Compound  System  Functional  Remark  Binding energy (positive if bound) relative to a free Cl atom (Fermi level at the VBM of amorphous InGaZnO4) [eV]  Binding energy (positive if bound) relative to a free Cl atom (Fermi level at mid-gap of amorphous InGaZnO4) [eV]
an O vacancy with added Cl near the interface of amorphous SiO2 on amorphous InGaZnO4 (model 2)  1.2 Å into the amorphous InGaZnO4 from interface 1  HISS  one site in one model; the defect moves or rebonds away from this site; a nearby site is lower; a lower structure may be missing; not checked against measurements  -0.02  1.76